Computed values

OsAl (space group Pm-3m) by r2SCAN meta-GGA -> ρ 13.40 g/cm³, E_hull (compound itself excluded from the hull) 30 meV per atom, cohesive energy of the solid 6.30 eV per atom, total density of states (TDOS) at EF 0.62 per eV per atom; vs lab value: density 13.288 g/cm³ (X-ray)
tetragonal Gd2HgIr (space group P4/mmm) by r2SCAN+rVV10 -> ρ 12.83 g/cm³, E_hull (compound itself excluded from the hull) 5 meV per atom, cohesive energy of the solid 4.88 eV per atom, total density of states (TDOS) at EF 0.65 per eV per atom
rhombohedral CrFe3O8Zn2 (space group R-3m) by r2SCAN+U -> ρ 5.33 g/cm³, E_hull (compound itself excluded from the hull) 0 meV per atom
tetragonal LiSnZr (space group P4/nmm) by r2SCAN meta-GGA -> ρ 5.78 g/cm³, E_hull (compound itself excluded from the hull) 53 meV per atom, cohesive energy of the solid 4.00 eV per atom, total density of states (TDOS) at EF 0.44 per eV per atom
triclinic ordered Mg0.4Cd0.6Te0.2S0.8 (space group P1) by r2SCAN meta-GGA -> ρ 4.10 g/cm³, cohesive energy of the solid 3.13 eV per atom
orthorhombic N2WZr (space group Pnma) by r2SCAN meta-GGA -> ρ 11.38 g/cm³, cohesive energy of the solid 6.99 eV per atom, total density of states (TDOS) at EF 0.32 per eV per atom
rhombohedral B6HfMg7O18 (space group R-3) by r2SCAN meta-GGA -> ρ 3.65 g/cm³, E_hull (compound itself excluded from the hull) 48 meV per atom, cohesive energy of the solid 6.24 eV per atom
Sr3B2S6 (space group C2/c) by r2SCAN+rVV10 -> ρ 3.13 g/cm³, E_hull (compound itself excluded from the hull) -10 meV per atom, cohesive energy of the solid 4.98 eV per atom
orthorhombic Fe13Ga3 (space group Amm2) by r2SCAN meta-GGA -> ρ 8.02 g/cm³, E_hull (compound itself excluded from the hull) 15 meV per atom, cohesive energy of the solid 4.41 eV per atom, total density of states (TDOS) at EF 0.57 per eV per atom
monoclinic Dy3S6Tb2 (space group C2/m) by r2SCAN meta-GGA -> ρ 6.61 g/cm³, E_hull (compound itself excluded from the hull) -1 meV per atom, total density of states (TDOS) at EF 0.35 per eV per atom
triclinic CsHO7S2 (space group P-1) by r2SCAN+rVV10 -> ρ 3.10 g/cm³, E_hull (compound itself excluded from the hull) -12 meV per atom, cohesive energy of the solid 4.22 eV per atom
monoclinic O6Si2Sn (space group C2/c) by r2SCAN meta-GGA -> ρ 4.12 g/cm³, E_hull (compound itself excluded from the hull) 52 meV per atom, cohesive energy of the solid 5.88 eV per atom
tetragonal Fe7Ni5 (space group P4/mmm) by r2SCAN meta-GGA -> ρ 8.39 g/cm³, E_hull (compound itself excluded from the hull) 14 meV per atom, cohesive energy of the solid 4.74 eV per atom, total density of states (TDOS) at EF 0.64 per eV per atom
orthorhombic Cu2S2SeSn (space group Cmc21) by r2SCAN+rVV10 -> ρ 5.19 g/cm³, E_hull (compound itself excluded from the hull) 33 meV per atom, cohesive energy of the solid 3.82 eV per atom
monoclinic Co2O5Zn (space group C2/m) by r2SCAN meta-GGA -> ρ 5.45 g/cm³, E_hull (compound itself excluded from the hull) 170 meV per atom, cohesive energy of the solid 4.29 eV per atom
TlSe-type InGaTe2 (space group I4/mcm) by r2SCAN+rVV10 -> ρ 6.12 g/cm³, E_hull (compound itself excluded from the hull) 79 meV per atom, cohesive energy of the solid 3.02 eV per atom, total density of states (TDOS) at EF 0.05 per eV per atom
rhombohedral O9Ra3Y4 (space group R32) by r2SCAN+rVV10 -> ρ 7.05 g/cm³, E_hull (compound itself excluded from the hull) -13 meV per atom, cohesive energy of the solid 6.47 eV per atom
Fe2O3 (space group Ia-3) by r2SCAN meta-GGA -> ρ 5.15 g/cm³, E_hull (compound itself excluded from the hull) 61 meV per atom, cohesive energy of the solid 5.20 eV per atom; vs lab value: Fe2O3 (R-3c): cohesive energy 5.04 eV per atom (heats of formation); Fe2O3 (hematite, R-3c): density 5.12 g/cm³
monoclinic BrCl3Mo (space group C2/m) by r2SCAN+D4 -> ρ 3.79 g/cm³, E_hull (compound itself excluded from the hull) 18 meV per atom
trigonal Al2Ga3La3O14Sn (space group P321) by r2SCAN meta-GGA -> ρ 5.62 g/cm³, E_hull (compound itself excluded from the hull) 17 meV per atom, cohesive energy of the solid 5.98 eV per atom
tetragonal CaHLi (space group P4/nmm) by r2SCAN meta-GGA -> ρ 1.26 g/cm³, E_hull (compound itself excluded from the hull) 35 meV per atom, cohesive energy of the solid 2.31 eV per atom, total density of states (TDOS) at EF 0.47 per eV per atom
Mo2Cr21C6 (space group Fm-3m) by r2SCAN meta-GGA -> ρ 7.33 g/cm³, E_hull (compound itself excluded from the hull) 111 meV per atom, cohesive energy of the solid 4.40 eV per atom, total density of states (TDOS) at EF 0.65 per eV per atom
orthorhombic Fe3Ga4Sc2 (space group Cmc21) by r2SCAN meta-GGA -> ρ 6.39 g/cm³, E_hull (compound itself excluded from the hull) 113 meV per atom, cohesive energy of the solid 4.03 eV per atom, total density of states (TDOS) at EF 0.42 per eV per atom
orthorhombic Na2Sn3Zn (space group Pmc21) by r2SCAN meta-GGA -> ρ 5.21 g/cm³, E_hull (compound itself excluded from the hull) -2 meV per atom, cohesive energy of the solid 2.42 eV per atom, total density of states (TDOS) at EF 0.14 per eV per atom
monoclinic Ni(NO3)2·2H2O (space group P21/c) by r2SCAN+U+rVV10 -> ρ 2.68 g/cm³, E_hull (compound itself excluded from the hull) -7 meV per atom
rhombohedral Cu9S5 (space group R-3m) by DFT (PBEsol) -> ρ 6.09 g/cm³, E_hull (compound itself excluded from the hull) 75 meV per atom, total density of states (TDOS) at EF 0.32 per eV per atom; vs lab value: Cu9S5 (digenite, Fm-3m): density 5.6 g/cm³
Ba3Ga3TaSi2O14 (space group P321) by r2SCAN meta-GGA -> ρ 5.48 g/cm³, E_hull (compound itself excluded from the hull) -23 meV per atom, cohesive energy of the solid 6.03 eV per atom
cubic VW (space group Pm-3m) by r2SCAN meta-GGA -> ρ 13.53 g/cm³, E_hull (compound itself excluded from the hull) 2 meV per atom, cohesive energy of the solid 6.40 eV per atom, total density of states (TDOS) at EF 0.86 per eV per atom
orthorhombic Cd3KRh (space group Imma) by r2SCAN meta-GGA -> ρ 5.76 g/cm³, E_hull (compound itself excluded from the hull) 27 meV per atom, cohesive energy of the solid 2.03 eV per atom, total density of states (TDOS) at EF 0.30 per eV per atom
Th2AlC2 (space group I4/mmm) by r2SCAN meta-GGA -> ρ 9.17 g/cm³, E_hull (compound itself excluded from the hull) -17 meV per atom, cohesive energy of the solid 6.61 eV per atom, total density of states (TDOS) at EF 0.35 per eV per atom
tetragonal AuFe (space group P4/mmm) by r2SCAN meta-GGA -> ρ 13.93 g/cm³, E_hull (compound itself excluded from the hull) 111 meV per atom, cohesive energy of the solid 3.93 eV per atom, total density of states (TDOS) at EF 0.53 per eV per atom
monoclinic In2O7Ti2 (space group C2/m) by r2SCAN meta-GGA -> ρ 4.82 g/cm³, E_hull (compound itself excluded from the hull) 33 meV per atom, cohesive energy of the solid 5.72 eV per atom